When a Ga atom (bonded to 4 O; 3.32 Å from the defect) at an O vacancy holding two H (charge 0; as two H on metals; the missing O was bonded to 3 In and 1 Zn; nearest metals In at 2.1 Å, In at 2.3 Å, Zn at 2.3 Å, In at 2.4 Å and Zn at 2.9 Å) in InGaZnO₄ with an amorphous structure is calculated with DFT (r2SCAN) (remark: such values missed their lab check; a learned potential made the glass; includes a lasting rearrangement of the glass), the quadrupole coupling C_Q of ⁷¹Ga is 19.0 MHz and the field-gradient asymmetry η is 0.76.

We ran LAK on r2SCAN geometries on a Ga atom (bonded to 4 O at 1.82 to 1.85 Å) in amorphous indium gallium zinc oxide with an atomic ratio of In:Ga:Zn = 1:3:2 (quenched, defect-free, sample ID 3) (remark: such values missed their lab check; a learned potential made the glass) and found that its quadrupole coupling C_Q of ⁷¹Ga is 10.8 MHz.

When a Ga atom (bonded to 4 O; 3.36 Å from the defect) at interstitial H (charge -1; as H on metal; nearest metals Ga at 1.5 Å, Ga at 2.9 Å, Ga at 2.9 Å, Ga at 3.0 Å and Ga at 3.3 Å) in Ga₂O₃ with an amorphous structure is calculated with LAK on r2SCAN geometries (remark: such values missed their lab check; a learned potential made the glass; usually not the lowest form at this charge; the sign means little, as η is near 1), the quadrupole coupling C_Q of ⁷¹Ga is 29.3 MHz.

When a Ga atom (bonded to 4 O; 3.38 Å from the defect) at interstitial H (charge +1; as a hydroxyl; nearest metals In at 2.7 Å, In at 2.7 Å, Ga at 2.8 Å, In at 2.8 Å and In at 2.9 Å) in In-Ga-O in the amorphous phase (In:Ga at. ratio 1:1) is calculated with HSE06 on r2SCAN geometries (remark: such values missed their lab check; a learned potential made the glass; includes a lasting rearrangement of the glass), the quadrupole coupling C_Q of ⁷¹Ga is 27.0 MHz.

When a Ga atom (with a share of the trapped electrons; neighbours O at 1.88, 1.98 and 2.01 Å; nearest metal In at 2.75 Å; 2.5 Å from the defect) at interstitial H (charge -1; as a hydroxyl; nearest metals Ga at 2.5 Å, Ga at 2.7 Å, In at 2.8 Å, In at 3.0 Å and Ga at 3.2 Å) in amorphous indium gallium zinc oxide with an atomic ratio of In:Ga:Zn = 2:3:1 is calculated with HSE06 on r2SCAN geometries (remark: such values missed their lab check; a learned potential made the glass; it may ionize in a larger cell; metals trap two of the electrons, and in HSE06 such forms are almost never as stable as charge +1), the quadrupole coupling C_Q of ⁷¹Ga is 18.2 MHz and the field-gradient asymmetry η is 0.70.

When a Ga atom (bonded to 5 O; 3.57 Å from the defect) at an O vacancy (charge 0; the missing O was bonded to 3 Ga; nearest metals Ga at 1.6 Å, Ga at 1.7 Å, Ga at 2.4 Å, Ga at 2.8 Å and Zn at 3.1 Å) in amorphous Ga-Zn oxide (Ga:Zn = 2:1) is calculated with HSE06 on r2SCAN geometries (remark: such values missed their lab check; a learned potential made the glass; includes a lasting rearrangement of the glass), the quadrupole coupling C_Q of ⁷¹Ga is 14.0 MHz.

When a Ga atom (bonded to 4 O; 3.71 Å from the defect) at an O vacancy (charge 0; the missing O was bonded to 1 In, 1 Ga and 2 Zn; nearest metals Ga at 1.7 Å, Zn at 1.9 Å, Zn at 2.0 Å, In at 2.9 Å and Ga at 3.2 Å) in amorphous indium gallium zinc oxide with an atomic ratio of In:Ga:Zn = 4:2:3 is calculated with LAK on r2SCAN geometries (remark: such values missed their lab check; a learned potential made the glass), the quadrupole coupling C_Q of ⁷¹Ga is -8.3 MHz.

We ran LAK on r2SCAN geometries on a Ga atom (bonded to 6 O; 3.71 Å from the defect) at interstitial H (charge -1; as H on metal; nearest metals Ga at 1.6 Å, Ga at 2.9 Å, Ga at 3.1 Å, In at 3.2 Å and In at 3.2 Å) in amorphous indium gallium zinc oxide with an atomic ratio of In:Ga:Zn = 1:4:1 (remark: such values missed their lab check; a learned potential made the glass; usually not the lowest form at this charge; includes a lasting rearrangement of the glass) and found that its quadrupole coupling C_Q of ⁷¹Ga is -20.2 MHz.